First-principles data

When K$_{5}$Ni$_{2}$O$_{4}$F in P4/nmm is calculated with r2SCAN+U, the largest local moment is 1.36 μ_B, the volume magnetization μ$_{0M}$ is 0.00 T and the FM stabilisation energy against the most favourable competing order is -6 meV per magnetic atom.
We ran r2SCAN on MnOs in Pm$\bar{3}$m (remark: the magnetic order is undecided) and found that its largest local moment is 3.27 μ_B, its volume magnetization μ$_{0M}$ is 1.31 T and its abs((N_↑ − N_↓)/(N_↑ + N_↓)) at E$_{F}$ is 81 %.
When Ca$_{6}$FeN$_{5}$ in Pbcm is calculated with r2SCAN, the largest local moment is 2.16 μ_B, the volume magnetization μ$_{0M}$ is 0.00 T and the FM stabilisation energy against the most favourable competing order is -3 meV per magnetic atom.
When MnSnSiO$_{6}$ in P312 is calculated with r2SCAN+U, the largest local moment is 2.54 μ_B, the volume magnetization μ$_{0M}$ is 0.00 T and the FM stabilisation energy against the most favourable competing order is -2 meV per magnetic atom.
We ran r2SCAN+U on CuPtO$_{2}$ in Pmna and found that its largest local moment is 0.64 μ_B, its volume magnetization μ$_{0M}$ is 0.00 T and its FM stabilisation energy against the most favourable competing order is -21 meV per magnetic atom.
When CuMnPt$_{2}$O$_{6}$ in Cmmm is calculated with r2SCAN+U, the largest local moment is 4.25 μ_B, the volume magnetization μ$_{0M}$ is 0.00 T and the FM stabilisation energy against the most favourable competing order is -32 meV per magnetic atom.
We ran r2SCAN on Li$_{2}$MgMn$_{3}$GeAs$_{2}$ in P4/nmm and found that its largest local moment is 3.77 μ_B, its volume magnetization μ$_{0M}$ is 0.00 T, its abs((N_↑ − N_↓)/(N_↑ + N_↓)) at E$_{F}$ is 0.00 % and its FM stabilisation energy against the most favourable competing order is -357 meV per magnetic atom.
We ran r2SCAN on MnCoRhSi in P4/nmm and found that its largest local moment is 3.44 μ_B, its volume magnetization μ$_{0M}$ is 1.21 T, its abs((N_↑ − N_↓)/(N_↑ + N_↓)) at E$_{F}$ is 98 % and its FM stabilisation energy against the most favourable competing order is 83 meV per magnetic atom.
We ran r2SCAN+U on VSi(BO$_{3}$)$_{2}$ in R$\bar{3}$ and found that its largest local moment is 2.33 μ_B, its volume magnetization μ$_{0M}$ is 0.00 T and its FM stabilisation energy against the most favourable competing order is -4 meV per magnetic atom.
We ran r2SCAN+U on GaCrVO$_{4}$Cl in C2/m (remark: the magnetic order is undecided) and found that its largest local moment is 2.40 μ_B, its volume magnetization μ$_{0M}$ is 0.00 T and its FM stabilisation energy against the most favourable competing order is -2 meV per magnetic atom.
We ran r2SCAN+U on Mo$_{2}$O$_{3}$ in P6$_{3}$22 and found that its largest local moment is 1.68 μ_B, its volume magnetization μ$_{0M}$ is 0.00 T and its FM stabilisation energy against the most favourable competing order is -401 meV per magnetic atom.
When CsGdS$_{2}$ in P6$_{3}$/mmc is calculated with r2SCAN+rVV10, the largest local moment is 6.97 μ_B, the volume magnetization μ$_{0M}$ is 0.00 T and the FM stabilisation energy against the most favourable competing order is -2 meV per magnetic atom.
We ran r2SCAN+U on monoclinic WO$_{2}$ and found that its largest local moment is 0.64 μ_B, its volume magnetization μ$_{0M}$ is 0.00 T and its FM stabilisation energy against the most favourable competing order is -46 meV per magnetic atom.
We ran r2SCAN+U on Sr8Mn7O22 in Cmce and found that its largest local moment is 2.54 μ_B, its volume magnetization μ$_{0M}$ is 0.00 T and its FM stabilisation energy against the most favourable competing order is -62 meV per magnetic atom.
We ran r2SCAN on CoNi$_{6}$Zn in Fm$\bar{3}$m and found that its largest local moment is 2.12 μ_B, its volume magnetization μ$_{0M}$ is 0.77 T, its abs((N_↑ − N_↓)/(N_↑ + N_↓)) at E$_{F}$ is 62 % and its FM stabilisation energy against the most favourable competing order is 48 meV per magnetic atom.
When Fe3Te in Pmmn is calculated with r2SCAN (remark: the magnetic order is undecided), the largest local moment is 2.95 μ_B, the volume magnetization μ$_{0M}$ is 1.35 T, the abs((N_↑ − N_↓)/(N_↑ + N_↓)) at E$_{F}$ is 8 % and the FM stabilisation energy against the most favourable competing order is 1 meV per magnetic atom.
When Co$_{2}$(TeO$_{3}$)Cl$_{2}$ in P2$_{1}$/m is calculated with r2SCAN+U+rVV10, the largest local moment is 2.58 μ_B, the volume magnetization μ$_{0M}$ is 0.00 T and the FM stabilisation energy against the most favourable competing order is -15 meV per magnetic atom.
When TiV$_{3}$O in P4mm is calculated with r2SCAN, the largest local moment is 1.07 μ_B, the volume magnetization μ$_{0M}$ is 0.00 T and the abs((N_↑ − N_↓)/(N_↑ + N_↓)) at E$_{F}$ is 0.00 %.
We ran r2SCAN on V$_{3}$Mn$_{3}$Si$_{2}$ in R32 and found that its largest local moment is 1.86 μ_B, its volume magnetization μ$_{0M}$ is 0.31 T and its abs((N_↑ − N_↓)/(N_↑ + N_↓)) at E$_{F}$ is 26 %.
When IrVO$_{4}$ in I4$_{1}$md is calculated with r2SCAN+U, the largest local moment is 0.99 μ_B, the volume magnetization μ$_{0M}$ is 0.35 T, the abs((N_↑ − N_↓)/(N_↑ + N_↓)) at E$_{F}$ is 40 % and the FM stabilisation energy against the most favourable competing order is 15 meV per magnetic atom.
We ran r2SCAN+U on Cu$_{2}$NiO$_{3}$ in Pmmn and found that its largest local moment is 1.66 μ_B, its volume magnetization μ$_{0M}$ is 0.00 T and its FM stabilisation energy against the most favourable competing order is -81 meV per magnetic atom.
When NiPtS2Cl2 in P-3m1 is calculated with r2SCAN+rVV10 (remark: the magnetic order is undecided), the largest local moment is 1.59 μ_B, the volume magnetization μ$_{0M}$ is 0.20 T and the FM stabilisation energy against the most favourable competing order is 0.0 meV per magnetic atom.
We ran r2SCAN+U on Ba$_{4}$Sr$_{4}$PbFe$_{4}$Hf$_{2}$O$_{16}$Br$_{6}$ in Pmna and found that its largest local moment is 3.82 μ_B, its volume magnetization μ$_{0M}$ is 0.00 T and its FM stabilisation energy against the most favourable competing order is -167 meV per magnetic atom.
We ran r2SCAN on CuAuWTe$_{4}$ in P2$_{1}$/m and found that its largest local moment is 0.19 μ_B, its volume magnetization μ$_{0M}$ is 0.00 T, its abs((N_↑ − N_↓)/(N_↑ + N_↓)) at E$_{F}$ is 0.00 % and its FM stabilisation energy against the most favourable competing order is -9 meV per magnetic atom.